Task: estimate the r²SCAN+rVV10//rev-vdW-DF2 result for the reaction AlCl* → Al* + Cl* on Al-terminated D023-ZrAl3(110) (remark: the same calculation in rev-vdW-DF2 missed its lab check).
Answer: activation barrier relative to the adsorbed reactant 0.42 eV and TS energy vs. gas-phase reactant -1.92 eV

Task: estimate the DFT-HSE06 result for Zn on Sn's site in rutile SnO2 in P42/mnm (charge +2, spin 2, about C2v symmetry, nucleus: Sn with 6 O at 2.01 to 2.16 Å, 2.16 Å from the atom with the most spin, mean of 2 alike) (remark: a lower, rearranged state exists; the isotropic part lacks core polarization).
Answer: isotropic ¹¹⁹Sn hyperfine coupling constant A_iso 37.3 MHz and ¹¹⁹Sn dipolar hyperfine coupling T (A∥ = a_iso + 2T) 1.30 MHz

Q: What does rev-vdW-DF2//r²SCAN+rVV10 give for the ligand transfer F* + Ga(CH3)3 → CH3* + GaF(CH3)2, which hands CH3 to a top Sn atom (originally bonded to 6 F) on SnF4(001) surface (1.65 nm² cell) (remark: not checked against measurements)?
A: The energy of the most strongly bound state found relative to the separated reactants is -2.45 eV and the reaction energy from the most strongly bound state found to the separated products is 1.11 eV.

Q: What does r²SCAN+rVV10 give for CH4 on GaN(0001) with 75% of the top-layer Ga atoms bonded to H (coverage 0.95 per nm², intact) (remark: the slab has an unscreened polarization field)?
A: The Bader charge on the adsorbate (net, positive for electron loss) is 0.01 e and the vacuum-level change caused by the adsorbate is -0.35 eV.

Q: What does r²SCAN molecular dynamics give for one impact of a neutral 25 eV Ar atom on pristine amorphous Al2O3 surface (incident along the normal, on a line that passes 0.79 Å from O 0.6 Å below the top and 0.88 Å from Al 1.2 Å below the top, slab at 0 K) (remark: one trajectory, not a mean; a learned potential made the glass)?
A: The total kinetic energy of the atoms remaining at the end of the 242 fs trajectory is 7.57 eV, the ΔPE at the last time step (242 fs) is 8.22 eV and the dissipated energy E_diss from damping that mimics the surrounding solid (end of run, 242 fs) is 7.97 eV.

Task: estimate the detailed balance with unit sticking on rev-vdW-DF2 result for the SiH2I2–ScSi(010) adsorption system (scandium/silicon surface termination, Miller indices in the c < a < b setting) (remark: this method missed its lab check on binding energies; an adsorbate has partly split; some starts fell apart, so it may be short-lived).
Answer: log10 of the desorption rate constant in s⁻¹ at 200 °C -17.4, log10 of the desorption rate constant in s⁻¹ at 300 °C -11.5 and log10 of the desorption rate constant in s⁻¹ at 400 °C -7.4

Task: estimate the DFT-PBEsol result for wurtzite BeO with 41.7% Mg on the cation sublattice (stress-free, one quasi-random Be28Mg20O48 cell, uniform polarization reversal through the layered hexagonal structure) (remark: not checked against measurements).
Answer: polarization switching barrier 159.3 meV per formula unit and energy of the switched state referenced to the as-built state, dopants staying on the same sites 1.8 meV per formula unit

Q: What does DFT-r2SCAN give for H diffusion along the Σ5 (001) twist GB in fcc Ir (remark: this method missed its lab check)?
A: The solute segregation energy from the preferred site in bulk iridium (negative for binding) is -0.73 eV.